Simulation summary

According to DFT (r2SCAN), AlInZnS₄ (I-4) has a strongest infrared line wavenumber of 411 1/cm, an integrated molar absorption coefficient of the strongest IR band of 1028 km/mol, a total infrared intensity of 2470 km/mol and a highest polar LO phonon frequency of 485 1/cm.